Simulation summary

| compound | case | theory | remark | lowest Hirshfeld spin population on one dimethylamido ligand | highest Hirshfeld spin population on one dimethylamido ligand |
|---|---|---|---|---|---|
| gaseous Hf(CF3)(NMe2)3⁻ | doublet, anion of: tris(dimethylamido)(trifluoromethyl)hafnium | ωB97X-D3(BJ) | the ion is at best metastable | 0.04 | 0.07 |